| crystal | system | theory | remark | result |
|---|---|---|---|---|
| the reaction Rh(CH2CHCHCH2)(Cp)* + H* → Rh(CH2CHCHCH2)* + CpH* on Rh(111) | - | harmonic transition-state theory on RPBE//rev-vdW-DF2 | the saddle is only one stage's, and another may be higher; a lower path, on which other bonds change too, may exist; DFT didn't follow the whole path | base-10 logarithm of the per-site forward rate constant in s⁻¹ at 200 °C and unit coverages -3.0; base-10 logarithm of the per-site forward rate constant in s⁻¹ at 300 °C and unit coverages -0.3; base-10 logarithm of the per-site forward rate constant in s⁻¹ at 400 °C and unit coverages 1.6; log₁₀(k_−1/s⁻¹), reverse step, per site with θ = 1 for each reacting adsorbate, T = 300 °C 1.1 |
| hydrogenated amorphous silicon carbonitride (SiCN:H) with 39% H (modelled as Si36N22C28H54) | reaction Si-N + H2S → Si-SH + H-N of one molecule with one Si-N bond, at one 1.77 Å bond picked for a low transition state, with the attacked Si bonded to 2 N and 2 C, and the leaving N to 1 H and 2 Si at angles of 116° and 118° to the bond, with the molecule beside it, before it reacts | r²SCAN+rVV10 | the glass is a bond-switching model | Si–N distance (attacked atom to leaving atom) 1.78 Å; distance between the attacked Si and the S of the molecule 4.55 Å; separation between the incoming molecule's S and the transferred H 1.35 Å; interatomic distance between the departing N and the migrating H 2.30 Å |
| amorphous SiO2 with 4.1 OH per nm², carrying the product of O-H* + Ru(EtCp)(dmpd) → O-Ru(EtCp)* + Hdmpd | reaction Ru(EtCp)* + H2 → RuH* + EtCpH, 1.45 nm² supercell, gas pressure 10 Pa | transition-state theory on optB88-vdW//r²SCAN+rVV10 | not checked against measurements; a structure isn't fully relaxed; one patch of a glass that a learned potential made; the precursor's own reaction is doubtful; the reference surface isn't in its lowest form; the reference surface relaxed to a lower form; the slab has a lower form; with estimated vibrations | Arrhenius activation energy of the gaseous product's desorption step, 250 °C 3.81 eV; log10(k_des/s⁻¹) of the gaseous product at 250 °C -17.4 |
| beta-Si3N4 | sulfur replacing nitrogen, global-minimum configuration found for each charge state | HSE06 | a doubtful state; not checked against measurements | (+1/-1) level relative to the valence band maximum 3.91 eV; rate of change with pressure of ET − EV for the (+1/-1) level -5 meV/GPa; pressure dependence of the (+1/-1) level depth below EC, d(EC − ET)/dP 19 meV/GPa |
| In2O3 with an amorphous structure | O atom (bonded to 3 In; 2.67 Å from the defect) at interstitial H (charge +1; as a hydroxyl; nearest metals In at 2.6 Å, In at 2.6 Å, In at 2.7 Å, In at 3.1 Å and In at 3.3 Å) | LAK on r²SCAN geometries | such values missed their lab check; a learned potential made the glass | NQCC C_Q for ¹⁷O 4.12 MHz |
| amorphous oxide with a metal composition of In:Ga:Zn = 1:3:2 | O atom (bonded to 2 In and 2 Ga; 3.28 Å from the defect) at interstitial H (charge -1; as a hydroxyl; nearest metals Ga at 2.4 Å, Zn at 2.7 Å, Ga at 2.9 Å, In at 3.1 Å and In at 3.2 Å) | LAK on r²SCAN geometries | such values missed their lab check; a learned potential made the glass; metals trap two of the electrons, and in HSE06 such forms are almost never as stable as charge +1; includes a lasting rearrangement of the glass | NQCC C_Q for ¹⁷O -1.92 MHz |
| gas-phase reaction TaF4(NEtMe) → TaF3(NEtMe) + F | - | a collision-limit estimate on CCSD(T)//PBE0-D3(BJ) | not checked against measurements | log10 k∞ (s⁻¹), upper bound, 200 °C -48.3; log10 k∞ (s⁻¹), upper bound, 300 °C -36.9; log10 k∞ (s⁻¹), upper bound, 400 °C -28.9 |
| the second intermediate in the aqueous cleavage of the Si-H bond of SiF3-H by HF | 3 further explicit waters, etchant at 1 mol/L, associative path; at this point: adduct | B3LYP-D4/C-PCM | - | silicon–hydrogen separation along the bond to the leaving group 1.482 Å; new Si–O bond length 2.040 Å; ∠(new ligand–central atom–leaving group) 85 deg |
| AlN(0001) with three F for every four top Al atoms and adsorbed H2S | adsorbed as the whole molecule, 1.00 per square nanometre | r²SCAN+rVV10 | not checked against measurements; the slab has an unscreened polarization field; a bond of the surface opens | adsorption energy E_ads (negative = exothermic) -1.82 eV |
| thermal (plasma-free) ALD of Mo on Mo(110), Mo(C6H6)2 + H2 chemistry | doses: 10 Pa for 2 s then 100 Pa for 10 s, with 5 s purges | a mean-field microkinetic model on optB88-vdW//rev-vdW-DF2 (worse than guessing on published processes) | this model missed its lab check; the model has no sink for the precursor's carbon, so any that stays limits growth; no growth of Mo, with solid C favoured; that may be false, as this functional puts deposition too far uphill; a gap in growth may be false, as a full layer can jam in the model | net areal density of Mo atoms added per cycle at 300 °C 0.00 atoms/nm² |
| amorphous In-Zn-O with In:Zn = 1:1 | In atom (bonded to 6 O; 3.87 Å from the defect) at an O vacancy (charge +2; the missing O was bonded to 2 In and 1 Zn; nearest metals In at 2.0 Å, In at 2.1 Å, Zn at 2.8 Å, Zn at 3.3 Å and Zn at 3.5 Å) | r²SCAN | not checked against measurements; a learned potential made the glass; without the cell's charged background, about 0.2 eV higher per unit of positive charge; with the core hole its sign may differ | In 1s binding energy shift in the initial-state approximation, relative to the In mean in the pristine film -0.27 eV; initial-state ΔBE(In 1s) vs. the same atom without the defect -0.06 eV |
| otherwise H-covered 4H-SiC(000-1) with bilayer steps | reaction C2H4(g) → C2H4* (addition to dangling bonds; one C atom bonds to each site) at an atom of a step's edge and a top atom bonded to it (bare Si and bare C), 2.62 nm² cell | transition-state theory on rev-vdW-DF2//r²SCAN+rVV10 | r2SCAN+rVV10 missed its lab check on barriers | log rate (base 10, s⁻¹ per free site) with the gas at 1 Torr as the initial state, at 1100 °C 2.4; log rate (base 10, s⁻¹ per free site) with the gas at 1 Torr as the initial state, at 1350 °C 2.5; log rate (base 10, s⁻¹ per free site) with the gas at 1 Torr as the initial state, at 1600 °C 2.5 |